## D03 triiron aluminide, -3.6% uniaxial strain along [111]
DFT-LDA results
remark: doubtful
cell volume per atom: 10.4 A^3/atom

## PtCo₂W (I4/mmm), at 5 GPa
DFT (PBEsol) results
cell volume per atom: 12.5 A^3/atom

## Ga₂PdPtZr₂ (P-6m2)
r2SCAN meta-GGA results
cell volume per atom: 17.1 A^3/atom

## CuTiSc₂ (P4/mmm), -1.5% uniaxial strain along [001]
DFT (PBEsol) results
cell volume per atom: 18.1 A^3/atom